DFT results

Rb5CuO2S (P4/mmm, #123), plane: (1 0 0), donors: 10, acceptors: 10, bias: 0.3, share: 20 | Kwant, on bands from HSE06's form (at 20% exact exchange) with spin-orbit coupling (remark: or less) | peak tunnelling current density under forward bias -6 log₁₀ of A/cm²
Sr2SbH (P4/nmm) | Kwant, on bands from HSE06 with spin-orbit coupling (remark: or less, for an indirect gap, without phonons) | peak tunnelling current density under forward bias -6 log₁₀ of A/cm²
BaSi7P10 (P1) | Kwant, on bands from HSE06 with spin-orbit coupling (remark: for an indirect gap, without phonons) | peak tunnelling current density under forward bias -2.9 log₁₀ of A/cm² | tunneling resistance-area product (RA) at zero bias 0.4 log₁₀ of Ω cm² | tunneling current density at 0.3 V reverse bias 2.1 log₁₀ of A/cm²